Calculated properties

* ZrNiSi (P4/nmm), (001) surface, 19.0 Å film: r²SCAN+rVV10 density of states within about 0.2 eV of the Fermi level 0.525 states/eV per atom
* Ba₃BiNaO₆ (R3̄c), nitrogen-for-oxygen substitution (N(O)), 1 in 24: LDA net spin moment of the cell 1 μB, largest spin moment on one atom 0.834 μB
* AgAl₃ (P4/nmm), (100) face, 8.6 Å film: EAM (force field) surface energy 1.08 J/m2
* CrPt₆Sb (P4/mmm), neutral antisite chromium on the antimony sublattice (Cr(Sb)), 32-atom cell: PBEsol density of states within about 0.4 eV of the Fermi level 1.002 states/eV per atom, spin polarisation near the Fermi level 50.97 %, net spin moment of the cell 15.77 μB, largest spin moment on one atom 3.007 μB